Calculated properties

With r2SCAN with half a core hole, we obtain for an O atom (neighbours Ga at 1.83 Å (which has 4 O), Ga at 1.89 Å (4 O), Zn at 2.18 Å (5 O), In at 2.50 Å (6 O); 3.86 Å from the defect) at an O vacancy (charge +2; the missing O was bonded to 3 Ga; nearest metals Ga at 1.9 Å, Ga at 2.1 Å, Ga at 2.4 Å, Ga at 3.3 Å and Ga at 3.3 Å) in amorphous phase of In-Ga-Zn-O with 1:3:2 cation stoichiometry (remark: such values missed their lab check; a learned potential made the glass; includes a lasting rearrangement of the glass) an O K-edge NEXAFS onset shift referenced to the same atom without the defect of -0.16 eV and an O K-edge XAS spectral centroid relative to that of the same atom in the absence of the defect of -0.52 eV.

Calculations on an O atom (of a hydroxyl; neighbours Ga at 1.84 Å (which has 4 O), Ga at 1.92 Å (5 O); H at 0.993 Å; 0.99 Å from the defect) at interstitial H (charge +1; as a hydroxyl; nearest metals Ga at 2.3 Å, Ga at 2.4 Å, Ga at 2.6 Å, Ga at 3.3 Å and Ga at 3.3 Å) in amorphous Ga-Zn-O with Ga:Zn = 2:1 with r2SCAN with a full core hole (remark: such values missed their lab check; a learned potential made the glass) yield an O K-edge NEXAFS onset shift referenced to the same atom without the defect of 1.14 eV and an O K-edge XAS spectral centroid relative to that of the same atom in the absence of the defect of 0.91 eV.

Calculations on an O atom (neighbours In at 2.06 Å (which has 4 O), In at 2.07 Å (4 O), In at 2.17 Å (6 O); 2.48 Å from the defect) at an O vacancy (charge +2; the missing O was bonded to 3 In; nearest metals In at 2.1 Å, In at 2.2 Å, In at 2.4 Å, Ga at 3.2 Å and In at 3.3 Å) in amorphous InGaZnO4 with LAK with a full core hole on r2SCAN geometries (remark: such values missed their lab check; a learned potential made the glass) yield an O K-edge NEXAFS onset shift referenced to the same atom without the defect of -0.11 eV and an O K-edge XAS spectral centroid relative to that of the same atom in the absence of the defect of -0.22 eV.

With r2SCAN with half a core hole, we obtain for an O atom (of a hydroxyl; neighbours In at 2.15 Å (which has 6 O), In at 2.19 Å (5 O), Zn at 2.42 Å (5 O); H at 0.985 Å; 0.98 Å from the defect) at interstitial H (charge +1; as a hydroxyl; nearest metals In at 2.4 Å, In at 2.6 Å, Ga at 2.6 Å, Ga at 2.6 Å and Zn at 2.7 Å) in amorphous phase of In-Ga-Zn-O with 3:2:1 cation stoichiometry (remark: such values missed their lab check; a learned potential made the glass) an O K-edge NEXAFS onset shift referenced to the same atom without the defect of 1.56 eV and an O K-edge XAS spectral centroid relative to that of the same atom in the absence of the defect of 1.00 eV.

With r2SCAN with a full core hole, we obtain for an O atom (neighbours Zn at 1.99 Å (which has 4 O), In at 2.15 Å (5 O), In at 2.15 Å (5 O), In at 2.17 Å (6 O); 2.56 Å from the defect) at an O vacancy (charge 0; the missing O was bonded to 4 In; nearest metals In at 1.8 Å, In at 2.1 Å, In at 2.4 Å, In at 2.6 Å and In at 3.8 Å) in amorphous phase of In-Ga-Zn-O with 3:1:1 cation stoichiometry (remark: such values missed their lab check; a learned potential made the glass) an O K-edge NEXAFS onset shift referenced to the same atom without the defect of -0.55 eV and an O K-edge XAS spectral centroid relative to that of the same atom in the absence of the defect of -0.15 eV.

With r2SCAN with a full core hole, we obtain for an O atom (of a hydroxyl; neighbours In at 2.19 Å (which has 6 O), In at 2.34 Å (6 O), In at 2.49 Å (6 O); H at 0.979 Å; 0.98 Å from the defect) at interstitial H (charge +1; as a hydroxyl; nearest metals In at 2.5 Å, In at 2.7 Å, In at 2.7 Å, In at 2.8 Å and In at 2.9 Å) in amorphous In-Ga-O with In:Ga = 2:1 (remark: such values missed their lab check; a learned potential made the glass) an O K-edge NEXAFS onset shift referenced to the same atom without the defect of 2.23 eV and an O K-edge XAS spectral centroid relative to that of the same atom in the absence of the defect of 1.04 eV.

With r2SCAN with a full core hole, we obtain for an O atom (neighbours Ga at 1.90 Å (which has 3 O), Zn at 1.94 Å (4 O), In at 2.13 Å (5 O); 1.94 Å from the defect) at an O vacancy (charge 0; the missing O was bonded to 2 In, 1 Ga and 1 Zn; nearest metals Ga at 1.6 Å, In at 1.7 Å, Zn at 2.1 Å, In at 2.5 Å and In at 3.5 Å) in amorphous phase of In-Ga-Zn-O with 2:3:1 cation stoichiometry (remark: such values missed their lab check; a learned potential made the glass) an O K-edge NEXAFS onset shift referenced to the same atom without the defect of -0.23 eV and an O K-edge XAS spectral centroid relative to that of the same atom in the absence of the defect of -0.81 eV.

Calculations on an O atom (of a hydroxyl; neighbours Zn at 2.04 Å (which has 4 O), Zn at 2.06 Å (4 O), In at 2.47 Å (6 O); H at 0.989 Å; 0.99 Å from the defect) at interstitial H (charge +1; as a hydroxyl; nearest metals Zn at 2.4 Å, Zn at 2.4 Å, Zn at 2.5 Å, In at 2.7 Å and Zn at 2.7 Å) in amorphous In-Zn oxide (In:Zn = 1:5) with r2SCAN with a full core hole (remark: such values missed their lab check; a learned potential made the glass) yield an O K-edge NEXAFS onset shift referenced to the same atom without the defect of 1.70 eV and an O K-edge XAS spectral centroid relative to that of the same atom in the absence of the defect of 1.09 eV.